Simulation summary

r2SCAN ΔSCF on r2SCAN+rVV10 geometries gives a C atom (in C3H9Si; bonded to 3 H and Si; one of 3 alike) of the adsorbed product of the step Si-H* + SiMe3(NMe2) → Si-SiMe3* + HNMe2 on H-capped Si(111) with H bonded 1:1 to the top-layer Si atoms (adsorbate coverage of 0.87 per nm²) (remark: not checked against measurements; the product may have lower forms) a core-level C 1s binding-energy shift (relative to C bonded to 3 H and Si in gaseous SiMe3(NMe2)) of -0.97 eV, an initial-state part of the C 1s shift (relative to C bonded to 3 H and Si in gaseous SiMe3(NMe2)) of 0.55 eV and a final-state (screening) part of the C 1s shift (relative to C bonded to 3 H and Si in gaseous SiMe3(NMe2)) of -1.52 eV. r2SCAN + Kubo-Greenwood on PBEsol geometries predicts that randomly placed Al atoms on Ta sites in TaN (P-6m2) (5.9 per 100 lattice sites, or 12% of the Ta sites, atoms at rest, averaged over directions) (remark: not checked against measurements; unreliable and perhaps mostly an artifact, as the method gives even the perfect crystal a sizable resistivity; the host has few or slow carriers, so it may be off severalfold) has a residual resistivity of 440 μΩ cm and a residual resistivity per defect concentration of 75 μΩ cm per % of sites. r2SCAN with semicore states predicts that a Ga atom (bonded to 4 O at 1.83 to 1.90 Å) in a-InGaZnO (In:Ga:Zn = 5:1:3) (sample 2, generated by quenching, no defect introduced) (remark: such values missed their lab check; a learned potential made the glass) has a quadrupole coupling C_Q of ⁷¹Ga of 18.6 MHz. r2SCAN gives a freestanding 1.82 nm thick membrane with (100) surface orientation, made of Ta (Im3̄m) (11 atomic layers thick, [001] transport direction, T = 300 K) (remark: not checked against measurements) a ballistic conductance per width of 28.5 G₀/nm, a ballistic conductance per cross-sectional area of 1.21 ×10¹⁵ S/m², a ratio to the bulk's ballistic conductance per area of 0.690 and a ratio to the bulk's conductivity (at the same constant relaxation time) of 0.568. LAK on r2SCAN geometries gives a Zn atom (bonded to 5 O at 2.01 to 2.31 Å) in a-InGaZnO (In:Ga:Zn = 3:1:2) (sample 2, generated by quenching, no defect introduced) (remark: such values missed their lab check; a learned potential made the glass) a quadrupole coupling C_Q of ⁶⁷Zn of 22.7 MHz. r2SCAN predicts that a knocked-on silicon atom in SiO₂ (180-atom α-quartz-type supercell at 0 K, 29.7 eV transferred to a primary knock-on atom with 4 bonded O neighbors, impulse approx. 3° from a PKA→O bond vector and 3° from the direction toward a bonded neighbor, polar angle 109° from c, O atom at forward distance 1.6 Å and perpendicular distance 0.1 Å, individual trajectory) (remark: not checked against measurements) has an energy stored in the relaxed damage of 9.00 eV. ωB97M-V/SMD//B3LYP-D4 with no outer waters predicts that aqueous [Ge(C6H5O7)(OH)2(H2O)]⁻ (octahedral, singlet, ligand bound by 1 alcohol O and 2 carboxyl O, protonated at carboxyl O; ligand, in any protonation state: citrate) has a Wiberg bond order from Ge to the ligand's alcohol O of 0.55, a lowest Wiberg bond order from Ge to the ligand's carboxyl O of 0.45, a highest Wiberg bond order from Ge to the ligand's carboxyl O of 0.48, a lowest Wiberg bond order from Ge to hydroxide of 0.68, a highest Wiberg bond order from Ge to hydroxide of 0.69 and a Wiberg bond order from Ge to water of 0.30. HSE06 ΔSCF on r2SCAN geometries predicts that an O atom (neighbours In at 2.08 Å (which has 4 O), In at 2.09 Å (5 O), In at 2.21 Å (6 O); 2.28 Å from the defect) at an O vacancy (charge +2; the missing O was bonded to 4 In; nearest metals In at 2.3 Å, In at 2.3 Å, In at 2.6 Å, In at 2.6 Å and In at 3.3 Å) in a-InGaZnO (In:Ga:Zn = 4:2:3) (remark: not checked against measurements; a learned potential made the glass; without the cell's charged background, about 0.2 eV higher per unit of positive charge) has a core-level O 1s binding-energy shift (relative to its element's mean in the defect-free film) of 0.06 eV.